At the DFT-r2SCAN level, ZrCu4Zn in F-43m shows a density of states within about 0.2 eV of the Fermi level of 0.242 states/eV per atom, a shear modulus (Hill average) of 65.11 GPa, a Young's modulus (Hill average) of 170.4 GPa, an elastic constant C11 of 211.8 GPa, an elastic constant C12 of 116.4 GPa and an elastic constant C44 of 80.23 GPa. At the DFT (LDA) level, hexagonal Sn4C2TeSe in #187 (at 6 GPa) (remark: doubtful) shows a density of states within about 0.2 eV of the Fermi level of 0.379 states/eV per atom. At the DFT-PBEsol level, Ru2Co2Ag in I4mm shows a density of states within about 0.2 eV of the Fermi level of 1.281 states/eV per atom, a spin polarisation near the Fermi level of 5.68 %, a shear modulus (Hill average) of 107.9 GPa, a Young's modulus (Hill average) of 279.6 GPa, an elastic constant C11 of 409.6 GPa and an elastic constant C12 of 112.8 GPa. According to DFT-PBEsol, cubic Pt2MnGa in #225 has a density of states within about 0.2 eV of the Fermi level of 0.512 states/eV per atom, a mean Fermi velocity of 6.113 10⁵ m/s, a spin polarisation near the Fermi level of -17.85 % and a largest spin moment on one atom of 3.671 μB. According to SG4, tetragonal MgLuAg2 in #123 has a density of states within about 0.2 eV of the Fermi level of 0.509 states/eV per atom and a mean Fermi velocity of 6.672 10⁵ m/s. At the optB88-vdW level, rhombohedral NiS2 (nickel disulphide) in #166 shows a density of states within about 0.2 eV of the Fermi level of 0.524 states/eV per atom and a mean Fermi velocity of 3.206 10⁵ m/s. At the DFT-r2SCAN level, orthorhombic Ir2PtNi in #25 shows a density of states within about 0.2 eV of the Fermi level of 1.127 states/eV per atom, a mean Fermi velocity of 3.336 10⁵ m/s and an energy relative to the I-4m2 structure of -2.55 meV/atom. At the DFT-r2SCAN level, orthorhombic Ti2Ta3V3 in #71 shows a density of states within about 0.2 eV of the Fermi level of 1.451 states/eV per atom.